Compound, System, Functional, Remark, Bond cleavage energy at 0 K [eV]
gas-phase dissociation WOCl4(SMe2) → WOCl4 + Me2S, -, ωB97M-V//ωB97X-D3(BJ), not checked against measurements, 0.74
the gas-phase dissociation HNC → CN + H, parent molecule: hydrogen isocyanide, PBE0-D3(BJ)//ωB97X-D3(BJ), not checked against measurements, 4.84
reaction ScCl3(PH3)(g) → ScCl3(g) + PH3(g), -, CCSD(T)//ωB97X-D3(BJ), not checked against measurements, 0.96
gas-phase dissociation TiCp(NMe2)3 → Ti(NMe2)3 + Cp, -, r²SCAN-D4//ωB97X-D3(BJ), not checked against measurements, 3.36
gas-phase dissociation InH3(SMe2) → InH3 + Me2S, -, CCSD(T)//ωB97X-D3(BJ), not checked against measurements, 0.66
the gas-phase dissociation Si(OH)3 → Si(OH)2 + OH, -, B2GP-PLYP-D3(BJ)//ωB97X-D3(BJ), not checked against measurements, 3.41
vapor-phase elimination of atomic Cl from C2H3Cl to give C2H3, parent molecule: chloroethylene, CCSD(T)//ωB97X-D3(BJ), not checked against measurements, 3.98
the gas-phase dissociation TaO(OMe)2 → TaO(OMe) + OCH3, -, r²SCAN-D4//ωB97X-D3(BJ), not checked against measurements, 4.98
gas-phase dissociation GeMeF3 → GeMeF2 + F, -, CCSD(T)//ωB97X-D3(BJ), not checked against measurements, 5.65
gas-phase dissociation c-C4H2F4 → C4H2F3 (SMILES F[C]1C=CC1(F)F) + F, "parent molecule: 3,3,4,4-tetrafluorocyclobutene", ωB97M-V//ωB97X-D3(BJ), not checked against measurements, 4.92
the gas-phase dissociation C2F5Cl → CF2ClCF2 + F, parent molecule: chloropentafluoroethane, PBE0-D3(BJ)//ωB97X-D3(BJ), not checked against measurements, 5.12
the gas-phase dissociation GaMe2(iPr) → GaMe2 + iPr, -, ωB97M-V//ωB97X-D3(BJ), not checked against measurements, 2.81
vapor-phase elimination of atomic O from TaO2F to give TaOF, -, PBE0-D3(BJ)//ωB97X-D3(BJ), not checked against measurements, 6.68
gas-phase dissociation BCl(OtBu) → BCl + OtBu, -, CCSD(T)//ωB97X-D3(BJ), not checked against measurements, 4.13
reaction Mo(OH)3(g) → Mo(OH)2(g) + OH(g), -, CCSD(T)//ωB97X-D3(BJ), not checked against measurements, 4.45
the gas-phase dissociation MoCp2 → MoCp + Cp, -, ωB97M-V//ωB97X-D3(BJ), not checked against measurements, 5.43
vapor-phase elimination of atomic F from BF3(OH2) to give BF2(OH2), -, B2GP-PLYP-D3(BJ)//ωB97X-D3(BJ), not checked against measurements, 7.33
reaction ZrF4(NH3)(g) → ZrF4(g) + NH3(g), -, ωB97M-V//ωB97X-D3(BJ), not checked against measurements, 0.96
vapor-phase elimination of atomic F from TaH2F to give TaH2, -, B2GP-PLYP-D3(BJ)//ωB97X-D3(BJ), not checked against measurements; a ground state's spin is unsure, 6.92
gas-phase dissociation Rh(acac)(C2H4)2 → Rh(acac)(C2H4) + C2H4, acac: acetylacetonato, ωB97M-V//ωB97X-D3(BJ), not checked against measurements, 1.63
vapor-phase elimination of atomic Br from FeBr2(CO)4 to give FeBr(CO)4, -, ωB97M-V//ωB97X-D3(BJ), not checked against measurements; the double hybrid and the other functionals disagree, 2.21
vapor-phase elimination of atomic Br from PBr2 to give PBr, -, ωB97M-V//ωB97X-D3(BJ), not checked against measurements, 2.66
gas-phase dissociation AgCl(CNMe) → Ag(CNMe) + Cl, CNMe: methyl isocyanide, ωB97M-V//ωB97X-D3(BJ), not checked against measurements, 4.62
the gas-phase dissociation Ag(PMe3) → Ag + PMe3, -, CCSD(T)//ωB97X-D3(BJ), not checked against measurements, 0.52